Calculated properties

With GGA-PBEsol, we obtain for a neutral vacancy on the Fe sublattice (V(Fe)) in Ba₃NbFe₂O₉ (P3̄m1) (30-atom cell) a M_tot per cell of 9.803 μ_B and a maximum atom-resolved spin moment of 2.591 μ_B. With r²SCAN, we obtain for a neutral vacancy on the O sublattice (V(O)) (4-fold site) in Sc₂SiO₅ (I4₁/amd) (32-atom cell) (remark: doubtful: the moment doesn't fit the electron count, so bands are partly filled on this k-mesh) a M_tot per cell of 1.335 μ_B and a maximum atom-resolved spin moment of 0.120 μ_B.